1. monoclinic hafnium oxide (space group P2_1/c), nitrogen–zirconium defect pair (N(O)–Zr(Hf)), charge +2, spin 1/2, on the O site with 3 Hf at a mean 2.08 Å, about C1 symmetry, nucleus: Hf with 6 O at 2.05 to 2.23 Å and 1 N at 2.24 Å, 2.24 Å from the atom with the most spin: DD-PBE0 on HSE06 geometries (remark: the isotropic part lacks core polarization) A_iso(¹⁷⁷Hf) -14.5 MHz, ¹⁷⁷Hf dipolar HFC A_dip (A∥ = A_iso + 2A_dip) -0.77 MHz